Computed values

Crystal, Symmetry, System, Functional, Remark, Work function Φ [eV], measured
CaMgAu2, "P4/mmm, no. 123", "(110) surface, 9.7 Å film", HISS+SOC, -, 3.2, -
La2Rh, -, "(11-20) film, about 8 Å thick", optPBE-vdW, -, 3.2, -
TaNb3C2, Pmn21, "(100) surface, 9.2 Å film", r2SCAN+rVV10, -, 3.5, -
Cu7GaAl4, P-1, "(001) surface, 19.0 Å film", r²SCAN, -, 4.7, -
NbCu2, "P6/mmm, no. 191", "(11-20) surface, 6.4 Å film", optB86b-vdW, -, 4.9, -
GdCuGe, "P6_3/mmc, no. 194", "(11-20) surface, 4.2 Å film", PBEsol+SOC, -, 3.9, -
Zr2C, "R-3m, no. 166", "(10-11) surface, 11.3 Å film", r²SCAN, -, 3.1, -
MgGa2GeN4, "I-42m, no. 121", "(100) surface, 4.6 Å film", PBEsol, -, 5.7, -
CsCl-type FeSi, -, "(110) surface, 9.7 Å film", HSE06, -, 4.9, -
Y2CuGa, "Fm-3m, no. 225", "(110) surface, 4.9 Å film", mBEEF, doubtful, 3.5, -
ReO3, "P6/mmm, no. 191", "(10-10) surface, 12.3 Å film", r²SCAN, -, 6.7, "ReO3 (Pm-3m): work function 6.75 eV (film, polycrystalline)"
Ca2AuGe2, "C2/m, no. 12", "(010) surface, 8.9 Å film", r²SCAN, -, 3.4, -
Ba2Pd6AlSb, "R-3m, no. 166", "(11-20) surface, 13.7 Å film", optB88-vdW, "doubtful: the cells may differ in a second way, such as a distortion that only some of them made, so their differences needn't come from the stated change", 4.1, -
La2YNi, "P4mm, no. 99", "(110) surface, 9.8 Å film", r2SCAN+rVV10, -, 2.9, -
In4SnTe5, I4/mmm, "(100) surface, 8.8 Å film", r²SCAN, -, 4.5, -
NbPt, -, "(100) film, about 9 Å thick, with Ta for the outermost Nb", r²SCAN, -, 4.9, -